Crystal & Symmetry & System & Functional & Result \\
\hline
intermetallic Sc4Pt2AgZn (11-20) & #166 & slab thickness = 9.3 Å & HISS & density of states within about 0.2 eV of the Fermi energy 0.590 states/eV per atom \\
Ti2MoGe2Si4 & C222 & - & PBEsol & E_form -0.56 eV atom⁻¹ \\